DFT results

We ran HSE on Cl substituting for O (next to 2 Ir) in Y2Ir2O7 (space group Fd-3m) (1 in 28) and found that its DOS within ~0.4 eV of EF is 0.279 states/eV per atom.

We ran r²SCAN on monoclinic AlNbO4 (space group C2/m) and found that its formation energy per atom is -3.15 eV/atom.

We ran MS2 on neutral interstitial In (In_i) in PbIn2CaCl6 (space group R3, no. 146) (supercell size: 30 atoms) and found that its calculated largest eigenvalue gap in the neighborhood of the Fermi level is 0.773 eV and its calculated ε(lowest unoccupied) − ε(highest occupied) is 0.144 eV.

When SrSbS2I (space group P21/m, no. 11) is calculated with DFT-LDA (remark: doubtful: it includes the strain energy of another functional's geometry), the formation energy per atom is -1.24 eV/atom.

When Sb substituting for Hg (site 3 of 3) in MgCd4Hg3S8 (space group P3m1) (1 in 9) is calculated with GGA-PBEsol (remark: doubtful: the moment doesn't fit the electron count, so bands are partly filled on this k-mesh), the total magnetic moment per cell is 0.556 μB and the maximum local spin moment is 0.139 μB.

When BiInCs2I6 (space group R3, no. 146) is calculated with AM05, the conduction-band effective mass is 0.12 mₑ.

When P substituting for Te in kotulskite (PdTe) (space group P63/mmc) (1 in 16) is calculated with r2SCAN+SOC (remark: doubtful: it includes the strain energy of another functional's geometry), the ΔE_sub is 0.52 eV.

We ran GGA-PBEsol on a slab model of the (10-10) surface of Ga3RhY2 (thickness: approx. 14 Å, indexing: ordered cell) and found that its work function Φ is 3.11 eV.

We ran r2SCAN+rVV10 on AgNaTeI6 (space group R3, no. 146) and found that its formation energy per atom is -0.73 eV/atom.

When Sn2V (space group P6222, no. 180) is calculated with PBEsol+DMFT, the maximum long-time d-shell magnetic moment in the paramagnetic phase is 0.935 μB, the maximum equal-time d-shell moment is 2.256 μB and the quasiparticle mass enhancement is 1.888.

When a neutral interstitial B atom (B_i) in CsCl-type PdCa (space group Pm-3m, no. 221) (supercell of 32 atoms, under calcium-rich conditions) is calculated with SevenNet-l3i5 (machine-learned potential), the ΔEf is 0.97 eV.

We ran GGA-PBEsol on a (001) film of YbPdZn (about 8 Å thick, with Ce for the outermost Yb) (remark: doubtful) and found that its DOS within ~0.2 eV of EF is 2.522 states/eV per atom.

When BaCu2O2 (space group I41/amd) is calculated with DD-PBE0, the calculated largest eigenvalue gap in the neighborhood of the Fermi level is 2.734 eV and the calculated ε(lowest unoccupied) − ε(highest occupied) is 2.734 eV.

We ran GFN1-xTB (tight binding) on SnGe3Si3C (space group Pm, no. 6) (remark: doubtful: it includes the strain energy of another functional's geometry) and found that its ΔH_mix relative to Ge4Si3C (R3m) and Sn4Si3C (R3m) is -120.0 meV/atom.

We ran HISS on CrLiBr4 (space group P2/m, no. 10) and found that its calculated band-gap energy is 2.91 eV.

We ran OFR2 on Ta incorporated on the Sc sublattice (Ta_Sc) in GaPtSc (space group Pnma, no. 62) (1 of 8 replaced) and found that its DOS within ~0.4 eV of EF is 0.497 states/eV per atom.

When Al4Rh3(0001) surface (space group R-3m, no. 166) (6.7 Å thick film) is calculated with SCAN+rVV10, the work function Φ is 4.49 eV.

We ran HSE on a nanosheet of PtSnHfSe6 and found that its unit-cell parameter a is 6.473 Å and its thickness t measured between outermost atomic centres is 3.020 Å.

When NaFrH2(100) surface (space group P4/nmm, no. 129) (13.5 Å thick film) is calculated with HSE, the calculated band-gap energy is 3.34 eV.

We ran HSE on Ag2SrGeSi (space group I4mm, no. 107) and found that its calculated band-gap energy is 0.00 eV.

When ZrCuGa (space group P-6m2) is calculated with GGA-PBEsol, the DOS within ~0.4 eV of EF is 0.484 states/eV per atom.

When Rh incorporated on the Ga sublattice (Rh_Ga) in alpha-gallium nitride (1 of 18 replaced) is calculated with HSE (remark: doubtful: it includes the strain energy of another functional's geometry), the ΔE_sub is 4.85 eV.

We ran HSE on Mn2NbHf(110) surface (space group P4/mmm, no. 123) (4.3 Å thick film) and found that its DOS within ~0.2 eV of EF is 0.721 states/eV per atom, its spin polarization near EF is -18.22 % and its maximum local spin moment is 3.401 μB.

When MoZrSi(001) surface (space group Pnma, no. 62) (12.3 Å thick film) is calculated with HSE03, the DOS within ~0.2 eV of EF is 0.505 states/eV per atom.